Formula, Space group, Functional, net magnetization [μ_B/atom]
AgHgNO3, Cm, HSE06+D3, 0.00
hexagonal Sr7H12Br2, P-6, r2SCAN meta-GGA, 0.00
tetragonal BaPbBr2F2, P4mm, r2SCAN meta-GGA, 0.00
RaAl4, I4/mmm, r2SCAN meta-GGA, 0.00
rhombohedral La3GaN, R-3c, DFT (PBEsol), 0.00
monoclinic Ba3Ti2GeO9, Cm, r2SCAN meta-GGA, 0.00
SrNiGeH, P4/nmm, r2SCAN meta-GGA, 0.00
tetragonal Ba2LuSbS2, I4/mmm, r2SCAN+rVV10, 0.00
tetragonal YCu2Ge2, I4/mmm, r2SCAN+rVV10, 0.00
IBrCl, C2/m, r2SCAN+rVV10, 0.00
orthorhombic SrPdBi, Pnma, r2SCAN meta-GGA, 0.00
orthorhombic LaRh, Cmcm, r2SCAN meta-GGA, 0.00